Calculated properties

## ThOsSe2S in Pnma
HSE06+D3 results
heat of formation: -1.3 eV/atom

## (10-11)-oriented lanthanum disilicide surface in P6/mmm, no. 191
r²SCAN results
surface energy: 0.7 J/m²